Formula, System, Functional, CN_eff(V), Average first-shell bond length of V [Å], CN_eff(Hf), Average first-shell bond length of Hf [Å], CN_eff(O), Average first-shell bond length of O [Å]
polar orthorhombic (Pca21) HfO2 with V on 6.25% of the cation sites and N on 3.12% of the anion sites, "stress-free, one quasi-random Hf30V2O62N2 cell", r2SCAN+rVV10, 3.8, 1.831, 6.7, 2.126, 3.4, 2.118